Calculated properties

Ge (Fd-3m) with S on 3.12% of the Ge sites (1.4×10²¹ cm⁻³), periodic array of neutral dopants, at the undoped r2SCAN lattice, no spin-orbit coupling, conduction band edge taken at L
functional: r2SCAN meta-GGA
remark: not checked against measurements; its carriers are neither clearly free nor bound
position of the Γ conduction-band minimum relative to E<sub>c</sub> before doping: -0.062 eV
undoped-host conduction valley offset from the CBM at 0.81 along Γ→X: 0.346 eV